DFT results

Calculations on H_i near the SiO2/Si0.75Ge0.25(110) interface, Si0.75Ge0.25 coherently strained to Si (2.2 Å into the Si0.75Ge0.25 from interface 1, bonded to 2 Si at charge +1, bonded to 1 Si at charge -1) with HISS (remark: one site in one model; shallow levels aren't counted) yield a stable charge state at the VBM of Si0.75Ge0.25 of 1 e and a q(EF = E_CBM), Si0.75Ge0.25 of -1 e.

With TASK, we obtain for Ti on Si's site near the interface of pseudomorphic Si0.75Ge0.25 on Si(001) (2.1 Å into the Si0.75Ge0.25 from interface 1, at a site bonded to 4 Si) (remark: one site in one model; shallow levels aren't counted) a stable charge state at the VBM of Si0.75Ge0.25 of 0.00 e and a q(EF = E_CBM), Si0.75Ge0.25 of -1 e.